Computed values

Task: estimate the r²SCAN+U result for Ge₂VO₆ (C2/c, monoclinic).
Answer: enthalpy of formation -2.0 eV per atom

Q: What does DFT (r2SCAN) give for Y₅CSe₄ (I4/mmm, tetragonal)?
A: The Im ε_inter at ħω = 3 eV is 4.0 and the Im ε_inter at ħω = 5 eV is 6.5.

Q: What does DFT (r2SCAN) give for In₃Si₂₃ (Pm-3n, cubic)?
A: The plasma energy ħω_p is 2.28 eV, the RMS Fermi velocity is 4.37 ×10⁵ m/s and the interconnect figure of merit ρλ is 44.0 ×10⁻¹⁶ Ω m².

Task: estimate the DFT (r2SCAN) result for the 99Ru Mössbauer spectrum of IrRuMgSi (F-43m, cubic).
Answer: Ru isomer shift δ (vs. Ru metal) -0.55 mm/s and Ru quadrupole interaction eQV_zz 0.00 mm/s

Task: estimate the r²SCAN+rVV10 shifted to the HSE06 gap result for C15H13Cl2N3O5 (Cc).
Answer: refractive index n at 38° from [100] (λ = 589 nm) 1.74, refractive index (589 nm, 39° from c) 1.76 and b-axis refractive index at 589 nm 1.83

Task: estimate the DFT (r2SCAN) result for YZrRuIr (F-43m).
Answer: real part of the dielectric function at 633 nm -2.5 and optical dielectric constant (imaginary part, 633 nm) 15

Task: estimate the DFT (r2SCAN) result for Ir₆CoFe (P4/mmm, tetragonal).
Answer: total magnetic moment per atom 0.0 Bohr magnetons per atom

Q: What does DFT (r2SCAN) give for Pt₂CaBa₂ (P4/mbm, tetragonal)?
A: The minimum Ca–Pt interatomic distance is 3.15 Å and the minimum Ba–Pt interatomic distance is 3.16 Å.

Q: What does r²SCAN + spin-orbit coupling give for Ca₂Ga₂SiO₈H₂ (I-42m, tetragonal)?
A: The valence-band spin-splitting energy is 3 meV and the conduction-band spin splitting is 0.00 meV.

Q: What does r²SCAN+rVV10 give for NpRb₂I₆ (R-3, rhombohedral)?
A: The I 5p-band center vs. VBM (occupied states) is -1.25 eV.

Q: What does r²SCAN+rVV10 give for Hf₃MnSe₈ (R-3m, rhombohedral)?
A: The bulk modulus K is 33 GPa.

Q: What does r²SCAN+rVV10 give for Am₄OBr₆ (P6₃mc, hexagonal)?
A: The total magnetic moment per atom is 2.5 Bohr magnetons per atom.

Q: What does hybrid DFT (HSE06) give for Cs8Ga5H15 (Fd-3)?
A: The calculated min. direct gap is 3.44 eV and the calculated fundamental gap including spin–orbit effects is 3.41 eV.

Task: estimate the DFT (r2SCAN) result for Ti₄C₂O (C2/m, monoclinic).
Answer: 3d orbital population per Ti atom (occupied states) 2.8, Ti 3d-band center vs. E_F (occupied states) -2.74 eV, 2p orbital population per C atom (occupied states) 3.3, C 2p-band center vs. E_F (occupied states) -3.74 eV, 2p orbital population per O atom (occupied states) 4.9 and O 2p-band center vs. E_F (occupied states) -6.97 eV

Task: estimate the r²SCAN shifted to the HSE06 gap + spin-orbit coupling result for K2SrI2Cl2 (I4/mmm).
Answer: index of refraction at 589 nm for light polarized perpendicular to the c-axis 1.72 and c-axis refractive index at 589 nm 1.75

Q: What does r²SCAN+rVV10 give for Bi₂Ba₇AsO₂ (I4/mmm, tetragonal) (remark: metallic, and in good metals electrons carry most of the heat)?
A: The ratio of bulk to shear moduli (K/G) is 1.99, the longitudinal acoustic velocity is 3.25 km s⁻¹, the sound velocity v_T (shear mode) is 1.78 km s⁻¹, the Debye velocity is 1.99 km s⁻¹, the Debye temperature θ_D is 183 K and the theoretical minimum κ_L is 0.36 W m⁻¹ K⁻¹.

Q: What does r²SCAN+rVV10 give for C₁₀H₆CoN₆NaO₈ (P-1, triclinic)?
A: The magnitude of the Co quadrupole coupling constant is 19.5 MHz and the highest Co NQR frequency is 3.89 MHz.

Q: What does DFT (r2SCAN) give for RaMoO4 (I41/a)?
A: The 4d orbital population per Mo atom (occupied states) is 3.4, the Mo 4d-band center vs. VBM (occupied states) is -3.18 eV, the 2p orbital population per O atom (occupied states) is 4.9 and the O 2p-band center vs. VBM (occupied states) is -1.52 eV.

Q: What does DFT (r2SCAN) give for PdIrCo (Pmmn, orthorhombic)?
A: The Fermi-level density of states is 0.91 per eV per atom.

Q: What does DFT (r2SCAN) give for Sr2ZnGe2O7 (P-421m)?
A: The electron mass m* in the basal (ab) plane is 0.40 m_0 and the electron effective mass along the c axis is 0.42 m_0.

Task: estimate the DFT (r2SCAN) result for Al₁₀Fe₂La (Cmcm, orthorhombic).
Answer: Curie–Weiss θ -304 K

Q: What does r²SCAN+rVV10 give for Sr8RhAg2 (C2/m)?
A: The total magnetic moment per atom is 0.1 Bohr magnetons per atom.

Task: estimate the r²SCAN+rVV10 result for Ag4Te3Se2 (C2/m).
Answer: Im ε_inter at ħω = 3 eV 7.9 and Im ε_inter at ħω = 5 eV 6.4

Q: What does DFT (r2SCAN) give for Ni₂SrAs₂ (P4/nmm, tetragonal)?
A: The 3d orbital population per Ni atom (occupied states) is 8.9, the Ni 3d-band center vs. E_F (occupied states) is -1.89 eV, the 4s orbital population per As atom (occupied states) is 1.7, the As 4s-band center vs. E_F (occupied states) is -11.50 eV, the 4p orbital population per As atom (occupied states) is 4.0 and the As 4p-band center vs. E_F (occupied states) is -3.80 eV.